Simulation summary

gas-phase reaction NiCl2(OH2) → NiCl2 + H2O by a collision-limit estimate on ωB97M(2)//PBE0-D3(BJ) (remark: not checked against measurements) → log10 of an upper bound on the high-pressure rate constant in s⁻¹ (200 °C) 7.6, log10 of an upper bound on the high-pressure rate constant in s⁻¹ (300 °C) 9.0, log10 of an upper bound on the high-pressure rate constant in s⁻¹ (400 °C) 10.0